DFT results

When MnPt2AsF3 in Imma is calculated with r2SCAN+rVV10, the crystallographic density D_x is 8.24 g cm⁻³, the ΔE vs. competing phases is 123 meV/atom, the cohesive energy (E_coh) is 4.71 eV/atom and the electronic density of states at the Fermi level N(E_F) is 0.40 per eV per atom.